compound; symmetry; case; method; result; expt.
C1 S3 Tl2; Cmcm; -; r²SCAN+rVV10; "mass per unit volume 5.77 g/cm^3; energy relative to competing phases 158 meV per atom; cohesive energy Ec 3.67 eV per atom; DOS at the Fermi level 0.07 per eV per atom"; -
Pa1 Se1 Si1; P4/nmm; -; r2SCAN meta-GGA; "mass per unit volume 8.65 g/cm^3; DOS at the Fermi level 0.83 per eV per atom"; -
As2 Ge1 Te4; P63mc; -; rev-vdW-DF2; "mass per unit volume 6.22 g/cm^3; energy relative to competing phases 7 meV per atom"; As2 Ge1 Te4 (trigonal, R-3m): density 6.26 g/cm³ (X-ray density)
Ag3 Rh1; Cmmm; no spin; r2SCAN meta-GGA; "mass per unit volume 10.92 g/cm^3; cohesive energy Ec 3.34 eV per atom; DOS at the Fermi level 0.73 per eV per atom"; -